Simulation summary

At the v2-sregTM level, CS2 (P42/mnm, No. 136) shows an electron effective mass of 1.63 m_0. At the PET-MAD-S 1.6 (machine-learned potential) level, BaSBr (C2/m, No. 12) shows an atomic volume of 34.2 A^3/atom. According to HSE06+D3(BJ), C14H16N2O6 (P-1) (at 2 GPa) has a calculated band-gap energy of 2.47 eV. According to DFT (PBEsol), LaSm3N4 (Pm-3m) (-2.4% uniaxial strain along [110]) has a ρ of 8.428 g/cc, an average nearest-neighbor distance of 2.504 Å, a shortest Sm–neighbor distance in the first coordination shell of 2.504 Å, a maximum distance from Sm to its first-shell neighbors of 2.538 Å and a mean transverse normal strain of 0.628 %.